ZnMgSe2 [P-4m2], Sb substitutional on Zn (SbZn), alloy with an ordered atomic arrangement / G₀W₀@r2SCAN + r2SCAN+rVV10 relaxation energies (remark: the host's gap may be too narrow; not converged with the cell's size; not checked against measurements) / double donor level (+/2+) above Ev: 0.71 eV / donor level (0/+) above Ev: 2.38 eV / acceptor level (-/0) above Ev: 2.89 eV
Ga-vacancy defect near the interface of a pseudomorphically strained Al0.25Ga0.75N epilayer on GaN(0001), d = 1.0 Å into Al0.25Ga0.75N from interface 2, (000-1) N-face of GaN abutting Al0.25Ga0.75N, NN: 4 N / DFT (r2SCAN) (remark: one site in one model; a metastable level in HSE06; the defect moves or rebonds away from this site; not converged with the cell's size; the same calculation in HSE06 missed its lab check) / thermodynamic charge-state transition energy (+3/+2) from the valence band top of GaN: 0.41 eV
zinc-blende SiC (3C, F-43m) with 3.12% O substitution on the Si sublattice (1.5×10²¹ dopants/cm³), non-SOC calculation, ordered array of charge-neutral dopants, local symmetry C2v, undoped lattice constants from r2SCAN / HSE06 on r2SCAN geometries (remark: not checked against measurements) / calculated mean energy of the in-gap dopant band (minority spin, VBM = 0): 2.30 eV / calculated bottom of the in-gap minority-spin impurity band, measured from the valence band maximum: 2.05 eV / calculated top of the minority-spin in-gap impurity band relative to the VBM: 2.44 eV / minority-spin in-gap impurity band filling: 0.0 % / proportion of the impurity-induced minority-spin gap states residing on oxygen: 9 % / combined contribution of the sites adjacent to the O dopant to the spin-minority defect band in the gap: 44 %
a-SiO2 with OH coverage of 4.1 nm⁻², C atom (in a molecule with no bond to the surface; bonded to 2 H, O and C; C-O 1.44 Å, C-C 1.51 Å) of intact adsorbed (3-aminopropyl)triethoxysilane, adsorption density 0.69 nm⁻² / PBEsol ΔSCF on r2SCAN+rVV10 geometries (remark: not checked against measurements; one small patch, and a learned potential made the glass; the surface is metastable, as it has a lower form) / core-level C 1s binding-energy shift (relative to C bonded to 2 H, O and C in gaseous APTES): -0.04 eV
Ir(MeCp)(cod) adsorbed on Ir(211) precovered with 7.7 NH per nm², 1.82 nm² cell, cod: 1,5-cyclooctadiene / RPBE//rev-vdW-DF2 (remark: the same calculation in rev-vdW-DF2 missed its lab check on clean surfaces) / adsorption energy ΔE_ads (exothermic negative): 0.48 eV
monoclinic hafnia, Nb-vacancy pair (NbHf–VO), charge -3, spin 1, on the O site with 3 Hf at a mean 2.08 Å, about C1 symmetry, nucleus: Hf with 6 O at 2.11 to 2.46 Å and 1 Nb at 2.78 Å, 2.78 Å from the atom with the most spin / hybrid DFT (HSE06) (remark: the ground state is unsure) / spin density integrated over the atom's Voronoi cell: 0.051 electrons / s-orbital spin population in the atom's PAW sphere: 0.003 electrons / p-projected spin magnetization within the atom's PAW sphere: 0.003 electrons / d-orbital spin population in the atom's PAW sphere: 0.025 electrons
Y at the bcc Mo Σ17 (530)[001] symmetric tilt grain boundary, A = 0.87 nm² per solute / DFT (PBEsol) (remark: the same calculation in r2SCAN missed its lab check) / lowest segregation energy, referenced to a substitutional site in bulk Mo (negative values favour segregation): -1.26 eV
indium gallium zinc oxide [R3m], Cd substitutional on In (CdIn) / hybrid DFT (HSE06) (remark: this charge state isn't settled) / off-center displacement of Cd (charge state +1): 0.09 Å
cubic dysprosia, Cr substitutional on Dy (CrDy), substitutional 8a site bonded to 6 O, mean bond length at the site 2.28 Å, chemical-potential limit that minimises the formation energy, μ_Cr − μ_Cr(elemental) = -4.84 eV, μ_Dy − μ_Dy(elemental) = -7.83 eV / r2SCAN with HSE06 band edges (remark: the guest's 4f shell is frozen; not checked against measurements) / defect formation energy at the valence band maximum (q = -3): 17.48 eV / energy of defect formation with the Fermi level at the gap centre: 1.48 eV
a Ga dangling bond (backed by three N) with added SH near the interface of Si3N4 on the polar faces of GaN, 0.6 Å into the GaN from interface 1, the Ga face, (0001), of GaN against Si3N4 / HISS (remark: one site in one model; the site was built around H, so may be tight; a lower structure may be missing; not checked against measurements) / passivation reaction energy (negative if exothermic) exchanging atoms with orthorhombic S8 and H2 molecules (Fermi level at mid-gap of GaN): 0.67 eV / passivation reaction energy (negative if exothermic) from H2S, releasing 1/2 H2, Fermi level at mid-gap of GaN: 1.17 eV
bare Pt(111), C atom (bonded to H and 2 C, and to Pt of the surface; one of 3 alike) of intact adsorbed pyridine, coverage 0.94 per nm² / PBEsol ΔSCF on r2SCAN+rVV10 geometries (remark: its lab check passed, but had no case like this) / BE(C 1s) relative to the Fermi edge with single-line experimental calibration: 284.43 eV
Hf0.5Zr0.5O2 (polar orthorhombic, No. 29) doped with Ge and Ce on 6.25% and 6.25% of the cation sites respectively, stress-free, one Hf14Zr14Ge2Ce2O64 SQS, monodomain, 1 = long axis, 3 = polarization direction with fluorite as the nonpolar reference / r2SCAN+rVV10 (remark: not checked against measurements) / piezoelectric modulus e33: -1.94 C/m² / piezoelectric modulus e31: -2.00 C/m² / piezoelectric modulus e32: -1.84 C/m² / piezoelectric modulus e15: -0.33 C/m² / piezoelectric modulus e24: 0.98 C/m²